Compound & Symmetry & Method & Result \\
\hline
AgIn$_2$Ir$_2$Mg$_5$ & P4/mbm, No. 127 & r²SCAN & Ir 5d orbital occupancy per atom 8.6; mean energy of the filled iridium 5d states measured from the Fermi level -2.56 eV; Ag 4d orbital occupancy per atom 9.9; mean energy of the filled silver 4d states measured from the Fermi level -5.22 eV; In 5s orbital occupancy per atom 1.5; mean energy of the filled indium 5s states measured from the Fermi level -6.06 eV \\
Se$_6$SnTl$_2$U$_2$ & C2/m, No. 12 & r2SCAN+rVV10 & Tl 6s orbital occupancy per atom 1.9; mean energy of the filled thallium 6s states measured from the Fermi level -5.07 eV; Tl 6p orbital occupancy per atom 0.9; U 6d orbital occupancy per atom 2.4; U 5f orbital occupancy per atom 2.9; mean energy of the filled uranium 5f states measured from the Fermi level -1.00 eV \\
Gd$_2$Ge$_5$Ru$_3$ & Ibam, No. 72 & r²SCAN & Ge 4s orbital occupancy per atom 1.3; mean energy of the filled germanium 4s states measured from the Fermi level -9.17 eV; Ge 4p orbital occupancy per atom 2.7; mean energy of the filled germanium 4p states measured from the Fermi level -3.66 eV \\
C$_{12}$H$_8$ClNO$_2$S$_2$ & P$\bar{1}$, No. 2 & r2SCAN+rVV10 & C 2p orbital occupancy per atom 2.8; carbon 2p band centre (filled states only, valence band top at zero) -5.10 eV; H 1s orbital occupancy per atom 0.7; hydrogen 1s band centre (filled states only, valence band top at zero) -6.13 eV; O 2p orbital occupancy per atom 4.4; oxygen 2p band centre (filled states only, valence band top at zero) -4.22 eV \\
Ag$_6$La$_2$Pd$_3$ & P$\bar{6}$2m, No. 189 & r²SCAN & Ag 4d orbital occupancy per atom 9.8; mean energy of the filled silver 4d states measured from the Fermi level -4.83 eV \\
Ba$_2$MoN$_3$ & P$\bar{1}$, No. 2 & r²SCAN & Ba 5p orbital occupancy per atom 5.9; barium 5p band centre (filled states only, valence band top at zero) -13.27 eV; Mo 4d orbital occupancy per atom 4.1; molybdenum 4d band centre (filled states only, valence band top at zero) -3.91 eV; N 2p orbital occupancy per atom 4.3; nitrogen 2p band centre (filled states only, valence band top at zero) -3.09 eV \\
LaIn2Bi & P4/mmm & r2SCAN+rVV10 & La 5d orbital occupancy per atom 2.4; mean energy of the filled lanthanum 5d states measured from the Fermi level -2.50 eV; La 4f orbital occupancy per atom 0.2; mean energy of the filled lanthanum 4f states measured from the Fermi level -1.19 eV; In 5s orbital occupancy per atom 1.3; mean energy of the filled indium 5s states measured from the Fermi level -5.06 eV \\
BCa$_2$Pd$_6$ & Fm$\bar{3}$m, No. 225 & r²SCAN & Pd 4d orbital occupancy per atom 9.4; mean energy of the filled palladium 4d states measured from the Fermi level -2.81 eV; B 2p orbital occupancy per atom 2.4; mean energy of the filled boron 2p states measured from the Fermi level -4.49 eV \\
Mo$_4$Nb$_5$Pd & P4/mmm, No. 123 & r²SCAN & Nb 4d orbital occupancy per atom 4.1; mean energy of the filled niobium 4d states measured from the Fermi level -2.33 eV; Mo 4d orbital occupancy per atom 5.3; mean energy of the filled molybdenum 4d states measured from the Fermi level -2.15 eV; Pd 4d orbital occupancy per atom 9.1; mean energy of the filled palladium 4d states measured from the Fermi level -4.03 eV \\
YAu3Al & P21/m & r²SCAN & Y 4d orbital occupancy per atom 2.1; mean energy of the filled yttrium 4d states measured from the Fermi level -2.86 eV; Au 5d orbital occupancy per atom 9.6; mean energy of the filled gold 5d states measured from the Fermi level -5.13 eV; Al 3p orbital occupancy per atom 2.5; mean energy of the filled aluminum 3p states measured from the Fermi level -3.91 eV \\
Cu$_2$NbSn$_4$Zr & P4mm, No. 99 & r²SCAN & Sn 5s orbital occupancy per atom 1.3; mean energy of the filled tin 5s states measured from the Fermi level -7.95 eV; Sn 5p orbital occupancy per atom 2.8; mean energy of the filled tin 5p states measured from the Fermi level -3.44 eV \\
La$_2$NbPt$_3$Si$_4$ & P$\bar{4}$m2, No. 115 & r²SCAN & Pt 5d orbital occupancy per atom 8.9; mean energy of the filled platinum 5d states measured from the Fermi level -4.26 eV; Si 3p orbital occupancy per atom 2.8; mean energy of the filled silicon 3p states measured from the Fermi level -3.57 eV \\
Zn4Ga4Sn & C2/m & r²SCAN & Sn 5s orbital occupancy per atom 1.5; mean energy of the filled tin 5s states measured from the Fermi level -6.81 eV; Sn 5p orbital occupancy per atom 2.5; mean energy of the filled tin 5p states measured from the Fermi level -3.35 eV \\
GaMnPd$_2$ & I4/mmm, No. 139 & r²SCAN & Ga 4p orbital occupancy per atom 2.5; mean energy of the filled gallium 4p states measured from the Fermi level -3.74 eV \\
C$_{12}$H$_8$Cl$_2$CoN$_4$S$_2$ & P$\bar{1}$, No. 2 & r2SCAN+rVV10 & Co 3d orbital occupancy per atom 7.4; cobalt 3d band centre (filled states only, valence band top at zero) -1.95 eV; C 2p orbital occupancy per atom 2.4; carbon 2p band centre (filled states only, valence band top at zero) -6.01 eV; N 2p orbital occupancy per atom 3.5; nitrogen 2p band centre (filled states only, valence band top at zero) -5.27 eV \\
AsBa$_6$I$_3$S$_2$ & C2/m, No. 12 & r2SCAN+rVV10 & Ba 5p orbital occupancy per atom 6.0; mean energy of the filled barium 5p states measured from the Fermi level -14.78 eV; As 4s orbital occupancy per atom 1.8; mean energy of the filled arsenic 4s states measured from the Fermi level -10.16 eV; As 4p orbital occupancy per atom 5.0; mean energy of the filled arsenic 4p states measured from the Fermi level -2.25 eV \\
GeMnRuTi & I$\bar{4}$m2, No. 119 & r²SCAN & Ge 4s orbital occupancy per atom 1.4; mean energy of the filled germanium 4s states measured from the Fermi level -10.16 eV; Ge 4p orbital occupancy per atom 3.2; mean energy of the filled germanium 4p states measured from the Fermi level -4.39 eV \\
Bi$_8$La$_4$Ni$_3$ & P$\bar{4}$m2, No. 115 & r2SCAN+rVV10 & La 5d orbital occupancy per atom 2.2; La 4f orbital occupancy per atom 0.2; mean energy of the filled lanthanum 4f states measured from the Fermi level -1.43 eV; Ni 3d orbital occupancy per atom 8.9; mean energy of the filled nickel 3d states measured from the Fermi level -1.56 eV; Bi 6s orbital occupancy per atom 1.7 \\
AuCaIn$_6$ & P4/mmm, No. 123 & r²SCAN & Au 5d orbital occupancy per atom 9.5; mean energy of the filled gold 5d states measured from the Fermi level -5.47 eV; In 5s orbital occupancy per atom 1.1; mean energy of the filled indium 5s states measured from the Fermi level -5.90 eV; In 5p orbital occupancy per atom 2.2; mean energy of the filled indium 5p states measured from the Fermi level -3.37 eV \\
BaMgO$_7$Te$_2$ & Ama2, No. 40 & r²SCAN & Ba 5p orbital occupancy per atom 5.9; barium 5p band centre (filled states only, valence band top at zero) -10.23 eV; Te 5s orbital occupancy per atom 1.0; tellurium 5s band centre (filled states only, valence band top at zero) -8.80 eV; Te 5p orbital occupancy per atom 1.6; tellurium 5p band centre (filled states only, valence band top at zero) -4.73 eV \\
B$_3$Cl$_6$N$_3$ & R3, No. 146 & r2SCAN+rVV10 & B 2p orbital occupancy per atom 1.3; boron 2p band centre (filled states only, valence band top at zero) -4.85 eV; N 2p orbital occupancy per atom 3.7; nitrogen 2p band centre (filled states only, valence band top at zero) -5.20 eV; Cl 3p orbital occupancy per atom 5.0; chlorine 3p band centre (filled states only, valence band top at zero) -2.73 eV \\
ordered AgIn$_{0.5}$Ga$_{0.5}$TeSe & C2, No. 5 & r2SCAN+rVV10 & Se 4p orbital occupancy per atom 4.6; selenium 4p band centre (filled states only, valence band top at zero) -2.97 eV \\
Rb2PtNpO6 & I4/mmm & r²SCAN & Np 5f orbital occupancy per atom 3.6; mean energy of the filled neptunium 5f states measured from the Fermi level -2.95 eV; O 2p orbital occupancy per atom 4.6; mean energy of the filled oxygen 2p states measured from the Fermi level -3.59 eV \\
L12 Tl$_3$Y & - & r²SCAN & Y 4d orbital occupancy per atom 2.1; mean energy of the filled yttrium 4d states measured from the Fermi level -2.08 eV; Tl 6s orbital occupancy per atom 1.4; mean energy of the filled thallium 6s states measured from the Fermi level -6.30 eV; Tl 6p orbital occupancy per atom 1.8; mean energy of the filled thallium 6p states measured from the Fermi level -2.87 eV \\
MgNpO$_8$Pb$_2$ & Cmmm, No. 65 & r²SCAN & Np 5f orbital occupancy per atom 3.6; neptunium 5f band centre (filled states only, valence band top at zero) -1.63 eV; O 2p orbital occupancy per atom 4.8; oxygen 2p band centre (filled states only, valence band top at zero) -2.45 eV \\
CaCe$_2$K$_3$O$_6$ & C2/m, No. 12 & r2SCAN+U & O 2p orbital occupancy per atom 5.0; mean energy of the filled oxygen 2p states measured from the Fermi level -3.48 eV \\
AgAl$_2$Ba & Cmcm, No. 63 & r²SCAN & Ba 5p orbital occupancy per atom 6.0; mean energy of the filled barium 5p states measured from the Fermi level -14.01 eV; Ag 4d orbital occupancy per atom 9.7; mean energy of the filled silver 4d states measured from the Fermi level -5.82 eV; Al 3p orbital occupancy per atom 2.6; mean energy of the filled aluminum 3p states measured from the Fermi level -2.46 eV \\
Ti3Si2 & P4/mbm & r²SCAN & Ti 3d orbital occupancy per atom 3.0; mean energy of the filled titanium 3d states measured from the Fermi level -1.50 eV; Si 3p orbital occupancy per atom 3.1; mean energy of the filled silicon 3p states measured from the Fermi level -3.28 eV \\
Rb$_3$S$_6$SmY$_2$ & C2/m, No. 12 & r2SCAN+rVV10 & Rb 4p orbital occupancy per atom 6.0; rubidium 4p band centre (filled states only, valence band top at zero) -10.07 eV; Sm 5d orbital occupancy per atom 1.8; Y 4d orbital occupancy per atom 1.7; S 3p orbital occupancy per atom 4.9; sulfur 3p band centre (filled states only, valence band top at zero) -1.36 eV \\
MnNaO$_8$S$_2$ & C2/m, No. 12 & r2SCAN+U & Mn 3d orbital occupancy per atom 4.9; manganese 3d band centre (filled states only, valence band top at zero) -3.62 eV; S 3p orbital occupancy per atom 1.2; sulfur 3p band centre (filled states only, valence band top at zero) -6.59 eV; O 2p orbital occupancy per atom 4.9; oxygen 2p band centre (filled states only, valence band top at zero) -3.40 eV \\
AsPtS$_2$Y$_4$ & P2/m, No. 10 & r²SCAN & As 4p orbital occupancy per atom 4.0; mean energy of the filled arsenic 4p states measured from the Fermi level -2.96 eV; S 3p orbital occupancy per atom 4.7; mean energy of the filled sulfur 3p states measured from the Fermi level -4.94 eV \\
Ac2ZnRhO6 & P21/c & r²SCAN & Zn 3d orbital occupancy per atom 9.9; zinc 3d band centre (filled states only, valence band top at zero) -5.46 eV; Rh 4d orbital occupancy per atom 6.9; rhodium 4d band centre (filled states only, valence band top at zero) -3.25 eV; Ac 6d orbital occupancy per atom 1.1; actinium 6d band centre (filled states only, valence band top at zero) -3.57 eV \\